Calculated properties

r2SCAN predicts that half-Heusler HfIrAs has an energy of formation of -1.00 eV/atom. r2SCAN predicts that orthorhombic lithium thallium sulfide Li₅TlS₄ (No. 25) has a volume of 19.0 Å³/atom. DD-r²SCANH with spin-orbit coupling gives cubic cesium hexafluorohafnate (No. 225) a calculated band gap of 13.11 eV. HSEsol predicts that wurtzite magnesium selenide has a calculated band gap of 3.55 eV. Experimentally, MgSe (zinc blende, F-43m) has a band gap of 4.05 eV (300 K). r²SCAN+rVV10 gives trigonal calcium chloride (No. 164) a net moment of 0.00 μB/atom. r2SCAN predicts that rhombohedral Zr₃Te₄S (No. 166) has a density of 6.01 g/cm³, an energy above competing phases of 36 meV/atom, a cohesive energy of 4.87 eV/atom and a states at Fermi level of 0.28 per eV per atom. r2SCAN gives monoclinic ordered RuAs₀.₅P₁.₅ (No. 6) a net moment of 0.00 μB/atom. LAK gives orthorhombic CaSiP (No. 62) a net moment of 0.00 μB/atom. HSE06 gives orthorhombic barium copper telluride BaCu₂Te₂ (No. 62) a calculated least direct gap of 1.23 eV. r2SCAN gives rhombohedral CaMgP₂S₆ (No. 146) a volume of 23.5 Å³/atom. r2SCAN gives rhombohedral sodium niobate (No. 161) a density of 4.55 g/cm³, an energy above competing phases of -51 meV/atom and a cohesive energy of 5.95 eV/atom. As measured, NaNbO3 (orthorhombic, Pbcm) has a density of 4.55 g/cm³. r²SCAN+rVV10 predicts that orthorhombic K₂P₂S₆ (No. 71) has an energy given off on taking up O2 of 5.64 eV per molecule and a mass that the first step takes up as O2 of 28.9 %. r2SCAN gives monoclinic sodium calcium vanadium fluoride NaCaVF₅ (No. 12) a net moment of 0.00 μB/atom. r²SCAN+U gives orthorhombic iron(III) oxide (No. 51) a magnetisation of 0.00 T and a lead of parallel spins over the best other order of -282 meV per magnetic atom. Experiment gives Fe2O3 (maghemite) a saturation magnetisation of 0.535 T. r2SCAN gives tetragonal lithium rhodium silicide LiRh₂Si₂ (No. 127) a calculated band gap of 0.00 eV. PBE+U gives FeCrO3 (R-3) a density of 5.04 g/cm³. In the lab, FeCrO3 (R-3c) shows a density of 5 g/cm³. HSE06 predicts that cubic barium magnesium iridium oxide Ba₂MgIrO₆ (No. 225) has a calculated least direct gap of 1.76 eV. r2SCAN predicts that rhombohedral mercury tin fluoride Hg₂SnF₆ (No. 148) has an energy of formation of -2.06 eV/atom. PBE predicts that Gd2CoAlO6 (P21/c) has a largest atomic moment of 6.79 μB, a magnetisation of 0.00 T and a lead of parallel spins over the best other order of -3 meV per magnetic atom. r2SCAN gives hexagonal Th-Mg-Rh-Pb compound Th₃MgRh₂Pb₃ (No. 186) a density of 10.71 g/cm³, an energy above competing phases of 33 meV/atom, a cohesive energy of 4.92 eV/atom and a states at Fermi level of 0.06 per eV per atom. r²SCAN+U predicts that tetragonal cesium cobalt fluoride Cs₃CoF₆ (No. 87) has a magnetisation of 0.00 T and a lead of parallel spins over the best other order of -1 meV per magnetic atom. HSEsol gives Ca3BiO3Br3 (R3m) a volume of 20.8 Å³/atom. r²SCAN+U predicts that Rb2CrO3 (Cmce) has a net moment of 0.00 μB/atom. r²SCAN+U predicts that tetragonal thallium manganese palladium chloride Tl₂MnPdCl₆ (No. 127) has an energy of formation of -1.17 eV/atom.